Calculated properties

r²SCAN+rVV10 predicts that CuC$_{5}$NH$_{3}$I$_{4}$ in P$\bar{1}$ has a V$_{zz}$(Cu) of -5.10 ×10²¹ V/m², an EFG asymmetry (Cu) of 0.47, a magnitude of C$_{Q}$(Cu) of 27.1 MHz, a position of the highest-frequency peak in the copper NQR spectrum of 14.1 MHz, a V$_{zz}$(N) of -6.58 ×10²¹ V/m² and an EFG asymmetry (N) of 0.21.